formula	space group	case	functional	result
HgInPS	R3m, #160	-	PET-MAD-S 1.6 (machine-learned potential)	mean atomic volume 26 Å³ per atom
Mo3Sn	P4/mmm	on the lattice of Ta3Sn	DFT (PBEsol)	average nearest-neighbor distance 2.887 Å; avg. NN distance at the Mo site (12 neighbors) 2.969 Å